We ran rev-vdW-DF2 on the reaction CH3CH(CH3)C(CH3)CH3* → CH3C(CH3)C(CH3)CH3* + H* on Ru(10-11) (remark: not checked against measurements) and found that its ΔE_r (each adsorbed species calculated separately) is -0.64 eV.

We ran HSE06 on r²SCAN geometries on a Ga atom (bonded to 4 O; 3.09 Å from the defect) at interstitial H (charge -1; as H on metal; nearest metals Ga at 1.5 Å, Ga at 2.8 Å, Zn at 3.0 Å, Ga at 3.1 Å and Zn at 3.7 Å) in amorphous InGaZnO4 of low density (5.24 g/cm³) (remark: such values missed their lab check; a learned potential made the glass; usually not the lowest form at this charge) and found that its ⁷¹Ga quadrupole coupling C_Q (eQV_zz/h) is -14.7 MHz.

We ran r2SCAN meta-GGA on an interstitial O2 molecule in 3:1:2 amorphous In-Ga-Zn oxide (ratio In:Ga:Zn) (site: beside a void, form at q = 0: triplet O2, metal bonds: none on either O, E_C − E_F = 0 eV, reference: O2(g)) (remark: a learned potential made the glass; not checked against measurements, and a related check on crystals missed; without dispersion; one site in one model; in a larger cell the conduction band may take its electrons; includes a lasting rearrangement of the glass) and found that its energy of formation for charge state -2 is 0.17 eV.

We ran transition-state theory on ωB97M-V//r²SCAN+rVV10 on the reaction O-H* + HfCl4 → O-HfCl3* + HCl at a full inhibitor layer of bis(dimethylamino)dimethylsilane (bound by SiMe2(NMe2)2 + H* → SiC4H12N* + C2H7N; 2.3 per nm²) on hydroxylated monoclinic ZrO2 (-111) surface with a bridging OH density of 4.5 nm⁻² (lateral cell area 1.33 nm², under 10 Pa of gas) (remark: not checked against measurements; a higher saddle may lie on the way; from a constrained structure, not a true saddle; other bonds change too; the reference layer relaxed to a lower form; the true top may be higher; with estimated vibrations) and found that its log10 of the net rate per site in s⁻¹ at 150 °C, ignoring competing reactions is -27.7, its log10 of the net rate per site in s⁻¹ at 250 °C, ignoring competing reactions is -22.5 and its log10 of the net rate per site in s⁻¹ at 350 °C, ignoring competing reactions is -18.9.